First-principles data

According to PET-MAD-S 1.6 (machine-learned potential), neutral tellurium on the gallium site (Te_Ga) in Ge2SbGaTe5 (P3m1) (36-atom supercell, referenced to the pure elements) (remark: doubtful: it includes the strain energy of another functional's geometry) has a formation energy of 1.03 eV. At the r2SCAN level, neutral platinum on the bismuth site (Pt_Bi) in La3Pt3Bi4 (I-43d) (40-atom supercell, referenced to the pure elements) shows a formation energy of 0.86 eV. According to LDA, ordered SnS0.5Se1.5 (Cm) (remark: doubtful: it includes the strain energy of another functional's geometry) has an E_form of -0.37 eV atom⁻¹. According to PBE, the (001) face of valentinite (Sb2O3) (10.8 Å thick layer) has an ionisation energy of 4.97 eV. According to PBE, Fe3CoNi2 (Pmmm) has a unit-cell parameter a of 2.523 angstrom, a lattice parameter b of 3.539 angstrom and a lattice parameter c of 7.621 angstrom. According to optB88-vdW, La2PtAu (Amm2) has a density of states N(E) averaged over approximately E_F ± 0.2 eV of 0.825 states/eV per atom and a Fermi-surface average of v_F of 4.671 10⁵ m/s. According to r²SCAN+rVV10, a neutral missing oxygen atom (v_O) (site 3 of 4) in ordered Ge0.75Si0.25O2 (C2) (24-atom supercell, referenced to the pure elements) (remark: doubtful: it includes the strain energy of another functional's geometry) has a formation energy of 4.34 eV. At the PW91 level, the (101) face of CuO (P4_2/mmc) (12.8 Å thick layer) shows a density of states N(E) averaged over approximately E_F ± 0.2 eV of 0.601 states/eV per atom.